{"compound": "pair of neutral Te and Os atoms in vacuum", "system": "zero of energy at infinitely separated atoms, lowest electronic state obtained", "method": "scalar-relativistic CCSD(T)", "remark": "not checked against measurements; lacks spin-orbit coupling, which matters here", "interaction energy (2 Å apart) [eV]": -0.029, "interaction energy (2.2 Å apart) [eV]": -2.456}
{"compound": "pair of neutral Au and Pb atoms in vacuum", "system": "zero of energy at infinitely separated atoms, lowest electronic state obtained", "method": "scalar-relativistic PBE0", "remark": "not checked against measurements", "interaction energy (1 Å apart) [eV]": 401.7, "interaction energy (1.1 Å apart) [eV]": 258.2}
{"compound": "pair of neutral Pd and W atoms in vacuum", "system": "zero of energy at infinitely separated atoms, lowest electronic state obtained", "method": "scalar-relativistic ωB97M-V", "remark": "not checked against measurements; lacks spin-orbit coupling, which matters here", "interaction energy (1.1 Å apart) [eV]": 145.0, "interaction energy (1.2 Å apart) [eV]": 89.13, "interaction energy (1.3 Å apart) [eV]": 54.73, "interaction energy (1.4 Å apart) [eV]": 33.26, "interaction energy (1.5 Å apart) [eV]": 19.94, "interaction energy (1.6 Å apart) [eV]": 11.77}
{"compound": "pair of neutral Li and Ru atoms in vacuum", "system": "zero of energy at infinitely separated atoms, lowest electronic state obtained", "method": "scalar-relativistic ωB97M-V", "remark": "not checked against measurements", "interaction energy (0.1 Å apart) [eV]": 8970.0, "interaction energy (0.125 Å apart) [eV]": 6181.1, "interaction energy (0.15 Å apart) [eV]": 4471.7, "interaction energy (0.2 Å apart) [eV]": 2618.1, "interaction energy (0.25 Å apart) [eV]": 1700.4, "interaction energy (0.3 Å apart) [eV]": 1158.3}
{"compound": "pair of neutral Ar and Lu atoms in vacuum", "system": "zero of energy at infinitely separated atoms, lowest electronic state obtained", "method": "scalar-relativistic LDA", "remark": "not checked against measurements", "interaction energy (1.3 Å apart) [eV]": 40.66, "interaction energy (1.4 Å apart) [eV]": 27.86, "interaction energy (1.5 Å apart) [eV]": 19.12, "interaction energy (1.6 Å apart) [eV]": 13.09, "interaction energy (1.8 Å apart) [eV]": 6.055, "interaction energy (2 Å apart) [eV]": 2.776}
{"compound": "pair of neutral Si and Sn atoms in vacuum", "system": "zero of energy at infinitely separated atoms, lowest electronic state obtained", "method": "scalar-relativistic r2SCAN", "remark": "not checked against measurements; the basis may hold a barely bound electron too tightly", "interaction energy (0.45 Å apart) [eV]": 1772.0}
{"compound": "pair of neutral K and Hf atoms in vacuum", "system": "zero of energy at infinitely separated atoms, lowest electronic state obtained", "method": "scalar-relativistic ωB97M-V", "remark": "not checked against measurements; lacks spin-orbit coupling, which matters here", "interaction energy (1.6 Å apart) [eV]": 15.09, "interaction energy (1.8 Å apart) [eV]": 7.470, "interaction energy (2 Å apart) [eV]": 3.834, "interaction energy (2.2 Å apart) [eV]": 2.067, "interaction energy (2.4 Å apart) [eV]": 1.137, "interaction energy (2.6 Å apart) [eV]": 0.603}
{"compound": "pair of neutral Br and Nb atoms in vacuum", "system": "zero of energy at infinitely separated atoms, lowest electronic state obtained", "method": "scalar-relativistic ωB97M-V", "remark": "not checked against measurements", "interaction energy (1.3 Å apart) [eV]": 51.54, "interaction energy (1.4 Å apart) [eV]": 32.79, "interaction energy (1.5 Å apart) [eV]": 20.30, "interaction energy (1.6 Å apart) [eV]": 11.91, "interaction energy (1.8 Å apart) [eV]": 2.520, "interaction energy (2 Å apart) [eV]": -1.617}